First-principles data

compound & space group & functional & volume [Å³/atom] \\
\hline
tetragonal Y4Pd15Sn & P4/mmm, tetragonal & DFT-r2SCAN & 16.9 \\
triclinic ScInSn2Cl8 & P-1, triclinic & r2SCAN+rVV10 & 26.9 \\